First-principles data

LaPo4Y3 [Pm-3m], Sb on the Po site (Sb(Po)) (next to 2 La and 4 Y), 1/16 substitution by r2SCAN → cell parameter a 6.421 angstrom, mean distance between the dopant and its 6 nearest neighbours 3.047 angstrom, relative variation of the volume per atom -0.186 %
(110) FeGaIrTi surface [F-43m], 4.2 Å thick film by PBEsol → net spin moment 0.29 Bohr magnetons per atom
(110) Mn3TaV2 surface [P4/mmm], 8.2 Å thick film by PBEsol (remark: doubtful) → surface energy 3.20 J m⁻²
Cd3Mg2S3Se2 [Imm2] by HSE06 → cell parameter a 4.182 angstrom, lattice parameter b 4.189 angstrom, lattice parameter c 29.30 angstrom, crystal density 4.140 g/cc, avg. NN distance rNN 2.531 angstrom, shortest interatomic distance 2.468 angstrom
A15 AuV3 [Pm-3n], Li on the Au site (Li(Au)), 1/8 substitution by HSE06 → substitution energy 1.60 eV
InPS2Se2 [P1], Si on the In site (Si(In)), 1/6 substitution by PBEsol → substitution energy 1.32 eV
Zr4ZnIn [C2/m], (110) surface, 10.9 Å film by HSE06 → theoretical E_gap 0.00 eV
MgZn5STe5 [Pm] by SevenNet-l3i5+D3(BJ) (machine-learned potential) → heat of formation -0.53 eV atom⁻¹
CSi9Sn2 [P3m1] by OFR2 → density of states N(E) averaged over approximately EF ± 0.4 eV 0.162 states/eV per atom
Ga6In2SSe7, 2D sheet by HISS+SOC → EA 3.60 eV
W3CrB4 [Imm2], (010) surface, 7.7 Å film by HSE06 → theoretical E_gap 0.00 eV
Mg2SiO4 (magnesium orthosilicate) [Cmc2_1] by PBE0 → theoretical largest gap near EF 7.515 eV, theoretical gap between the highest occupied and lowest unoccupied levels 7.515 eV [measured: Mg2SiO4 (forsterite, Pnma): band gap 7.8 eV]
(10-10) CdS2SeZn2 surface [P6_3mc], 6.8 Å thick film by HSE06 → EA 3.62 eV
(101) Br4Cl2MnTl2 surface [I4/mmm], 22.8 Å thick film by HISS → net spin moment 0.33 Bohr magnetons per atom
CrS6Sb2 [P-1] by M06-SX → maximum site-projected spin moment 3.166 μ_B
Se2Te5Zn7 [Cm], Br on the Te site (Br(Te)) (site 5 of 5), 1/15 substitution by PBEsol → substitution energy 0.77 eV